Formula & System & Method & Remark & Result \\
\hline
aqueous cleavage of the Zn-O bond of Zn(OH)(H2O)2-OZn(OH)(H2O)2 (a cluster model of an oxide of In, Ga, Zn or Sn, such as IGZO or ITO) by acid hydrolysis with H3O⁺ & hydrolysis in 1 M etchant with 3 extra explicit solvent waters & PBE0-D3(BJ)/SMD//B3LYP-D4 & this method missed its lab check; includes the metal's uptake of water; the metal may hold too few waters; forms with a further bridge, which can be much lower, were left out & reactant-complex free energy at 25 °C, referenced to the free reactants -47.9 kJ/mol; Gibbs energy of activation Δ‡G from separated reactants (zinc–oxygen bond cleavage, T = 25 °C) -11.7 kJ/mol \\
the aqueous cleavage of the Si-N bond of Si(NHSiH3)(OH)2-NHSiH3 (a cluster model of silicon nitride) by two HF & 3 further explicit waters, etchant at 1 mol/L, its parts already together, associative path & r2SCAN-D4/SMD//B3LYP-D4 & this method missed its lab check & reactant-complex free energy at 25 °C, referenced to the free reactants 11.8 kJ/mol; relative Gibbs energy of TS1 (Si-F formation, 25 °C, separated reactants taken as zero) 46.2 kJ/mol; free energy of intermediate 1 (adduct) at 25 °C with respect to the separated reactants -12.0 kJ/mol; relative Gibbs energy of the adduct INT2 (25 °C, separated reactants as zero) -9.6 kJ/mol; ΔG(isolated reactants → transition state 2) for cleavage of the Si–N bond at 25 °C -9.4 kJ/mol; G$_{rel}$ of the product complex (25 °C, reference: infinitely separated reactants) -50.6 kJ/mol \\
Si(OH)$_{3}$-Si(GeH$_{3}$)$_{3}$/OH⁻ etch reaction (SiGe cluster model, Si-Si bond breaking, aqueous) & 3 additional explicit water molecules, 1 M etchant, associative mechanism & ωB97M-V/C-PCM//B3LYP-D4 & this method missed its lab check & reactant-complex free energy at 25 °C, referenced to the free reactants -19.6 kJ/mol; Gibbs free energy of the first transition state (Si-O bond formation and H transfer) relative to the separated reactants at 25 °C 32.4 kJ/mol; free energy of intermediate 1 (adduct) at 25 °C with respect to the separated reactants 8.9 kJ/mol; free energy of intermediate 2, with the bond cleaved and a new group on the centre, relative to the isolated reactants at 25 °C -65.1 kJ/mol; ΔG‡ for H transfer via TS3 measured from the separated reactants at 25 °C -35.1 kJ/mol; G$_{rel}$ of the product complex (25 °C, reference: infinitely separated reactants) -96.5 kJ/mol \\
the aqueous cleavage of the Sn-O bond of Sn(CH3)(OH)2-OSn(OH)2CH3 (a cluster model of a tin-oxo resist) by water & 3 further explicit waters, in pure water, hydrolysis & r2SCAN-D4/SMD//B3LYP-D4 & this method missed its lab check; includes the metal's uptake of water; the metal may hold too few waters; forms with a further bridge, which can be much lower, were left out & reactant-complex free energy at 25 °C, referenced to the free reactants -24.4 kJ/mol; Gibbs energy of activation Δ‡G from separated reactants (tin–oxygen bond cleavage, T = 25 °C) -7.0 kJ/mol; G$_{rel}$ of the product complex (25 °C, reference: infinitely separated reactants) -15.5 kJ/mol \\
H$_{3}$PO$_{4}$-promoted aqueous-phase hydrolysis of the Ge-Si linkage in the GeH(SiH$_{3}$)$_{2}$-SiH$_{3}$ cluster representing SiGe & extra explicit H2O: 3, etchant: 1 mol/L, pathway: direct, no adduct & ωB97M-V/SMD//B3LYP-D4 & this method missed its lab check & reactant-complex free energy at 25 °C, referenced to the free reactants 33.1 kJ/mol; G$_{rel}$ of the product complex (25 °C, reference: infinitely separated reactants) 38.4 kJ/mol \\
Si-Si bond cleavage in Si(SiH$_{3}$)F$_{2}$-SiH$_{3}$ (a cluster model of silicon) by HF$_{2}$⁻ in aqueous solution & 6 additional explicit water molecules, 1 M etchant, associative mechanism & ωB97M-V/C-PCM//B3LYP-D4 & this method missed its lab check & reactant-complex free energy at 25 °C, referenced to the free reactants 21.7 kJ/mol; relative Gibbs energy of TS1 (Si-F formation, 25 °C, separated reactants taken as zero) 43.9 kJ/mol; free energy of intermediate 1 (adduct) at 25 °C with respect to the separated reactants 1.6 kJ/mol; free energy of the second transition state (Si–F bond formation and hydrogen transfer) with respect to the isolated reactants at 25 °C 39.3 kJ/mol; relative Gibbs energy of the adduct INT2 (25 °C, separated reactants as zero) 16.3 kJ/mol; relative Gibbs energy of IM3 at 25 °C (bond broken, new group bound to the center, separated reactants = 0) 33.3 kJ/mol \\
reaction of H$_{3}$PO$_{4}$ with Si(OH)F$_{2}$–OSiH$_{3}$ (model compound for SiO$_{2}$) that cleaves the Si–O linkage in aqueous solution & 4 additional explicit water molecules, 1 M etchant, associative mechanism & PBE0-D3(BJ)/SMD//B3LYP-D4 & this method missed its lab check & reactant-complex free energy at 25 °C, referenced to the free reactants 7.9 kJ/mol; relative Gibbs energy of TS1 (Si-O formation, 25 °C, separated reactants taken as zero) 33.3 kJ/mol; free energy of intermediate 1 (adduct) at 25 °C with respect to the separated reactants 13.2 kJ/mol; relative Gibbs energy of the adduct INT2 (25 °C, separated reactants as zero) 38.0 kJ/mol; G(TS3, Si-O breaking) − ΣG(isolated reactants) at 25 °C 49.3 kJ/mol; G$_{rel}$ of the product complex (25 °C, reference: infinitely separated reactants) 25.6 kJ/mol \\
reaction of the OH⁻ anion with SiF$_{3}$–N(CH$_{3}$)SiH$_{3}$ (model compound for SiCN) that cleaves the Si–N linkage in water & 3 additional explicit water molecules, 1 M etchant, associative mechanism & ωB97M-V/SMD//B3LYP-D4 & this method missed its lab check & reactant-complex free energy at 25 °C, referenced to the free reactants 33.0 kJ/mol; Gibbs free energy of the first transition state (Si-O bond formation and H transfer) relative to the separated reactants at 25 °C 36.5 kJ/mol; free energy of intermediate 1 (adduct) at 25 °C with respect to the separated reactants -68.5 kJ/mol; G(TS2) − G(separated reactants) for H transfer at 25 °C -19.5 kJ/mol; relative Gibbs energy of the adduct INT2 (25 °C, separated reactants as zero) -25.9 kJ/mol; Gibbs free energy of the third intermediate (adduct) relative to the separated reactants at 25 °C -43.2 kJ/mol \\
aqueous etch step in which HF and H$_{3}$O⁺ together break the Si-O bond of the Ga-silicate cluster Si(OH)$_{3}$-OGa(OH)$_{2}$(H$_{2}$O) & 3 additional explicit water molecules, 1 M preassociated etchant, associative pathway & r2SCAN-D4/SMD//B3LYP-D4 & this method missed its lab check; includes the metal's uptake of water; the metal may hold too few waters; forms with a further bridge, which can be much lower, were left out & reactant-complex free energy at 25 °C, referenced to the free reactants -54.1 kJ/mol; relative Gibbs energy of TS1 (Si-F formation, 25 °C, separated reactants taken as zero) -8.9 kJ/mol; free energy of intermediate 1 (adduct) at 25 °C with respect to the separated reactants -20.1 kJ/mol; Gibbs free energy change from the isolated reactants to the second transition state (involving 2 H transfers) at 25 °C -10.3 kJ/mol; relative Gibbs energy of the adduct INT2 (25 °C, separated reactants as zero) -21.7 kJ/mol; ΔG‡ for H transfer via TS3 measured from the separated reactants at 25 °C -1.3 kJ/mol \\
reaction of the OH⁻ anion with Si(OH)F$_{2}$–OSiH$_{3}$ (model compound for SiO$_{2}$) that cleaves the Si–O linkage in water & 6 additional explicit water molecules, 1 M etchant, associative mechanism & LC-ωPBE-D3(BJ)/SMD//B3LYP-D4 & this method missed its lab check & reactant-complex free energy at 25 °C, referenced to the free reactants -35.3 kJ/mol; relative Gibbs energy of TS1 (Si-O formation, 25 °C, separated reactants taken as zero) -0.2 kJ/mol; free energy of intermediate 1 (adduct) at 25 °C with respect to the separated reactants -3.7 kJ/mol; Gibbs free energy change from the isolated reactants to the second transition state (involving 3 H transfers) at 25 °C 1.9 kJ/mol; relative Gibbs energy of the adduct INT2 (25 °C, separated reactants as zero) -54.0 kJ/mol; G(TS3, Si-O breaking) − ΣG(isolated reactants) at 25 °C 10.7 kJ/mol \\
reaction of H$_{3}$PO$_{4}$ with YF$_{2}$(H$_{2}$O)–OY(OH)$_{2}$(H$_{2}$O) (model compound for Y$_{2}$O$_{3}$) that cleaves the Y–O linkage in aqueous solution & 3 additional explicit H₂O, etchant at 1 mol L⁻¹, path starting with binding of the new group at the metal center & PBE0-D3(BJ)/SMD//B3LYP-D4 & this method missed its lab check; includes the metal's uptake of water; the metal may hold too few waters; forms with a further bridge, which can be much lower, were left out & reactant-complex free energy at 25 °C, referenced to the free reactants -130.8 kJ/mol; relative Gibbs energy of TS1 (Y-O formation, 25 °C, separated reactants taken as zero) -124.7 kJ/mol; ΔG of the first intermediate (bond unbroken, new non-aqua ligand on the metal) vs. separated reactants at 25 °C -155.5 kJ/mol; free energy of the second transition state (formation of the Y–O bond) relative to the isolated reactants at 25 °C -137.9 kJ/mol; free energy of intermediate 2, with the bond unbroken and a new non-aqua ligand on the metal centre, relative to the isolated reactants at 25 °C -155.5 kJ/mol; G$_{rel}$ of the product complex (25 °C, reference: infinitely separated reactants) -132.5 kJ/mol \\
the aqueous cleavage of the Si-O bond of Si(OH)3-OH by acid hydrolysis with H3O⁺ & 2 further explicit waters, etchant at 1 mol/L, associative path & ωB97M-V/SMD//B3LYP-D4 & this method missed its lab check; probably too high, as the hydronium must stay beside the bond & reactant-complex free energy at 25 °C, referenced to the free reactants 28.4 kJ/mol; relative Gibbs energy of TS1 (Si-O formation, 25 °C, separated reactants taken as zero) 53.9 kJ/mol; ΔG$_{IM}$ relative to the sum of the isolated reactants (adduct intermediate, T = 25 °C) 51.2 kJ/mol; G(TS2) − G(separated reactants) for Si–O bond breaking with H transfer at 25 °C 56.6 kJ/mol; G$_{rel}$ of the product complex (25 °C, reference: infinitely separated reactants) 28.4 kJ/mol \\